crystal  case  theory  remark  shortest d(Ir–Ir) [Å]  shortest Ir–Ti nearest-neighbor distance [Å]  shortest d(Ti–Ti) [Å]
amorphous solid Ir35Ti65  melt-quenched  PBEsol  a learned potential made the glass  2.59  2.36  2.51